Computed values

DFT (PBEsol) predicts that Co₄FeIn₅ (P4/mmm, tetragonal) (under uniaxial strain of +0.8% in the [110] direction) has a density of states within about 0.2 eV of the Fermi level of 0.840 states/eV per atom, a spin polarisation near the Fermi level of -14.62 %, a largest spin moment on one atom of 2.239 μB, an energy relative to the unstrained cell of 0.368 meV/atom and a uniaxial stress, positive in tension of 1.087 GPa. DFT (PBEsol) gives Sc2Ir3PdSi4 (P-4m2) (on the lattice of La2Ir3PdSi4) a density of states within about 0.2 eV of the Fermi level of 0.554 states/eV per atom, a shear modulus (Hill average) of 27.73 GPa, a Young's modulus (Hill average) of 76.64 GPa, an elastic constant C11 of 154.2 GPa, an elastic constant C12 of 61.79 GPa and an elastic constant C13 of 95.64 GPa. r2SCAN meta-GGA gives FeSnY (P4/nmm, tetragonal) (in the YFeGe lattice) (remark: doubtful: the cells may be in different spin or electronic states, so their differences needn't come from the stated change) a density of states within about 0.2 eV of the Fermi level of 0.695 states/eV per atom. DFT-LDA gives AuCu₂Sn (P4/mmm, tetragonal) a density of states within about 0.2 eV of the Fermi level of 0.306 states/eV per atom. r2SCAN meta-GGA gives Hg₂PoTe (P4/mmm, tetragonal) (under uniaxial strain of +3% in the [110] direction) a density of states within about 0.2 eV of the Fermi level of 0.597 states/eV per atom, a mean Fermi velocity of 7.379 10⁵ m/s and a uniaxial stress, positive in tension of 1.619 GPa. DFT (PBEsol) predicts that Co₂Pd₂Pt (I4mm, tetragonal) has a density of states within about 0.2 eV of the Fermi level of 1.086 states/eV per atom, a spin polarisation near the Fermi level of -43.99 %, a largest spin moment on one atom of 1.833 μB, an orbital moment of the most magnetic element of 0.070 μB, a shear modulus (Hill average) of 94.31 GPa and a Young's modulus (Hill average) of 248.9 GPa. DFT (PBEsol) gives AuIn₂Ni₃ (P6/mmm, hexagonal) (-1.6% biaxial strain parallel to (0001)) a density of states within about 0.2 eV of the Fermi level of 0.801 states/eV per atom, an energy relative to the unstrained cell of 7.918 meV/atom and a mean in-plane stress, positive in tension of -4.896 GPa. TPSS predicts that Rh₃V (Pm-3m, cubic) (+1.6% biaxial strain parallel to (111)) has a density of states within about 0.2 eV of the Fermi level of 0.614 states/eV per atom, a mean Fermi velocity of 4.704 10⁵ m/s, an energy relative to the unstrained cell of 12.49 meV/atom and a mean in-plane stress, positive in tension of 9.196 GPa. r2SCAN meta-GGA gives CrGeV₆ (Pm-3, cubic) (under uniaxial strain of -1.2% in the [001] direction) a density of states within about 0.2 eV of the Fermi level of 0.783 states/eV per atom, an energy relative to the unstrained cell of 1.757 meV/atom and a uniaxial stress, positive in tension of -3.441 GPa. HSE06 hybrid DFT predicts that ZrPd2NiSi4 (Pm) has a density of states within about 0.2 eV of the Fermi level of 0.252 states/eV per atom. DFT (PBEsol) gives NbSe₂Te₄W₂ (P3m1, trigonal) a density of states within about 0.2 eV of the Fermi level of 0.448 states/eV per atom. SOGGA predicts that CaPdAs (P-6m2) has a density of states within about 0.2 eV of the Fermi level of 0.425 states/eV per atom and a mean Fermi velocity of 6.453 10⁵ m/s. LAK predicts that NiPd₂RuSi₄ (Pm, monoclinic) has a density of states within about 0.2 eV of the Fermi level of 0.204 states/eV per atom. DFT (PBEsol) gives CuPPt₅ (P4/mmm, tetragonal) (under uniaxial strain of +2.4% in the [100] direction, other dimensions fixed) a density of states within about 0.2 eV of the Fermi level of 0.815 states/eV per atom, an energy relative to the unstrained cell of 7.042 meV/atom and a uniaxial stress, positive in tension of 7.387 GPa. r2SCAN meta-GGA predicts that Ti5W4Ir (P4/mmm) has a density of states within about 0.2 eV of the Fermi level of 1.190 states/eV per atom, a shear modulus (Hill average) of 57.97 GPa, a Young's modulus (Hill average) of 159.3 GPa, an elastic constant C11 of 274.6 GPa, an elastic constant C12 of 193.9 GPa and an elastic constant C13 of 169.0 GPa. BEEF-vdW gives FeCoGa (I4mm) a density of states within about 0.2 eV of the Fermi level of 0.685 states/eV per atom, a mean Fermi velocity of 3.667 10⁵ m/s, a spin polarisation near the Fermi level of -43.37 % and a largest spin moment on one atom of 2.433 μB.